Computed values

Cl at the coincidence interface of Cu(111) with two sheets of 2H-MoS2, most favorable segregation site, 1 solute per 1.04 nm², supercell with 19:12 surface cells, rotation angle 6.6°, in-plane strains in MoS2 of -0.2% and -0.2%
functional: r2SCAN+rVV10
remark: an idealized interface, with no sites tried inside the MoS2
minimum Cl-Cu distance from the solute: 2.56 Å
minimum Cl-S distance from the solute: 3.05 Å
q_Bader of the Cl solute: -0.60 e
Hirshfeld magnetic moment on the Cl solute atom: 0.00 μB
volume of the Voronoi polyhedron around the Cl solute: 13.8 Å³